Simulation summary

Cs<sub>2</sub>Ag<sub>3</sub>TeBr<sub>3</sub> (space group Pmm2), element: Ag, temperature: 600, vacancies: 0
functional: PET-MAD corrected by r2SCAN+rVV10, by classical dynamics
log tracer diffusion coefficient of Ag (or its upper limit) at 600 K in the perfect crystal: -4.97 log₁₀ of cm²/s
log10 of Ag's ionic conductivity (or its upper limit) at 600 K in the perfect crystal, in dynamics under a potential corrected by DFT: -0.27 S/cm
activation energy of Ag's diffusion in the perfect crystal, in dynamics under a potential corrected by DFT: 0.14 eV